Computed values

At the HSE06 ΔSCF on r²SCAN geometries level, an O atom (neighbours Ga at 1.82 Å (which has 4 O), Ga at 1.91 Å (4 O), Ga at 1.92 Å (4 O); 1.84 Å from the defect) at an O vacancy (charge +2; the missing O was bonded to 1 In and 2 Ga; nearest metals Ga at 1.9 Å, Ga at 2.2 Å, In at 2.7 Å, Ga at 3.2 Å and Zn at 3.5 Å) in amorphous InGaZnO₄ with a low mass density of 5.24 g cm⁻³ (remark: not checked against measurements; a learned potential made the glass; without the cell's charged background, about 0.2 eV higher per unit of positive charge) shows an O 1s binding energy relative to the average for oxygen in the defect-free film of 1.12 eV. According to rev-vdW-DF2, the reaction dmap* → CH3N(CH3)CH2CH(CH2)O* + H* on Al-terminated θ-CuAl2(001) (dmap: 1-dimethylamino-2-propoxide) (remark: not checked against measurements; the surface itself rearranges) has a reaction energy at infinite separation of the adsorbed species of 0.26 eV. At the GGA-PBEsol level, tetragonal P42/nmc ZrO₂ with Sr substituting 3.12% of the cation sites and charge-compensating vacancies on 1.56% of the O sites (on a (111) polar-phase template at 0% epitaxial strain, in its own energetically favored orientation, one Zr₃₁SrO₆₃ quasirandom configuration) (remark: the same calculation in r2SCAN+rVV10 missed its lab check) shows a mean static dielectric constant at fixed strain of 51.6, an out-of-plane static dielectric constant (constant strain, fourfold axis ~55° from the surface normal) of 50.5, a smallest principal component of the clamped static dielectric tensor of 22.4, an intermediate principal value of the clamped static dielectric tensor of 64.8 and a maximum principal static dielectric constant, strain-clamped of 67.5. At the scalar-relativistic r²SCAN level, an isolated system of one neutral oxygen atom and one neutral bismuth atom (lowest-energy state found, classical scattering from the repulsive branch, O incident on Bi at rest, as a function of laboratory energy) (remark: not checked against measurements) shows a nuclear stopping cross section at 108 eV of 48.6 eV Å², a nuclear stopping cross section at 323 eV of 88.1 eV Å², a nuclear stopping cross section at 1077 eV of 149 eV Å² and a nuclear stopping cross section at 3230 eV of 215 eV Å². At the r²SCAN+rVV10 level, a surface O atom (bonded to In, and to Mo of the adsorbate; 1.1 Å above the adsorbate-free surface's top heavy atom) beside the adsorbed product of the step MoO2Cl2 → MoO2Cl* + Cl* on pristine bixbyite-type In₂O₃(111) (adsorbed at a surface density of 0.56 × 10¹⁴ per cm²) (remark: the product may have lower forms) shows an oxygen–indium bond length of 2.26 angstrom and an O(surface)-Mo(adsorbate) bond distance of 1.74 angstrom. According to LDA, anatase-type TiO₂ with 2 substitutional N and 1 vacancy, all on the O sublattice, per 8-formula-unit cell (lowest-energy config. found, stress = 0, SG C2/m) (remark: not checked against measurements) has a calculated E_g of 1.59 eV. At the CCSD(T)//ωB97X-D3(BJ) level, the gas-phase dissociative ionization e⁻ + MoH2Cl3 → MoH2Cl2⁺ (rearranged) + Cl + 2 e⁻ (remark: not checked against measurements; a ground state's spin is unsure) shows a 0 K thermochemical limit for the reaction of 12.05 eV. According to optB88-vdW on rev-vdW-DF2 geometries, an ordered monolayer of the thiol C8H18S (R-SH → RS* + ½ H2, R = octyl) on pristine W(110) (Γ = 3.54 molecules nm⁻², 1/cell) (remark: not checked against measurements) has a grafting energy per molecule from the vapour onto the ungrafted surface (favourable when negative) of -3.11 eV.